When an O atom (bonded to 2 In and 1 Zn at 1.94 to 2.11 Å) in amorphous InGaZnO4 of low density (5.53 g/cm³) (defect-free, quenched sample 7) is calculated with HSE06 on r2SCAN geometries (remark: such values missed their lab check; a learned potential made the glass; the sign means little, as η is near 1), the ¹⁷O quadrupolar coupling constant C_Q is -3.42 MHz.

When MoO2Br2 adsorbed on methylated a-SiO<sub>2</sub> representing SiOCH, with surface densities of 2.8 nm⁻² for Si-CH<sub>3</sub> and 1.4 nm⁻² for OH (1.45 nm² cell) is calculated with r2SCAN+rVV10 (remark: not checked against measurements; one patch of a glass that a learned potential made; the slab may have a lower form), the adsorption energy for molecular (undissociated) adsorption, negative if favorable is -0.70 eV.

We ran optB88-vdW//r2SCAN+rVV10 on an inhibitor layer of 3-hexyne (bound by hexyne → C6H9* + ½ H2) on bare Ru(0001) (1.57 nm² cell) (remark: r2SCAN+rVV10 missed its lab check on layers' densities and losses) and found that its stepwise reaction energy per added molecule for a coverage increase from 0 to 0.6 molecules/nm² is -2.71 eV, its stepwise reaction energy per added molecule for a coverage increase from 0.6 to 1.3 molecules/nm² is -2.66 eV, its stepwise reaction energy per added molecule for a coverage increase from 1.3 to 1.9 molecules/nm² is -2.63 eV, its stepwise reaction energy per added molecule for a coverage increase from 1.9 to 2.5 molecules/nm² is -2.49 eV, its stepwise reaction energy per added molecule for a coverage increase from 2.5 to 3.2 molecules/nm² is -1.09 eV and its stepwise reaction energy per added molecule for a coverage increase from 3.2 to 3.8 molecules/nm² is -0.41 eV.

We ran r2SCAN+rVV10 on the etch step (*Si)(*SiH)2SiH + H2O(g) + H2O(g) → (*Si)(*SiH)2Si(OH) + H2(g) + H2O(g) (H2O replacing H, with a second H2O as the proton's relay) on H-Si(110) surface with each top Si atom singly terminated (1.25 nm² cell) and found that its lower bound on the wavenumber of the unstable (imaginary) mode at the TS is 932 cm^-1.